Simulation summary

r²SCAN predicts that zinc blende mercuric selenide has an E_f of -0.26 eV/atom. In the lab, it shows a formation enthalpy of -60 kJ/mol (α, 298.15 K, third-law evaluation, gas flow vapour pressure).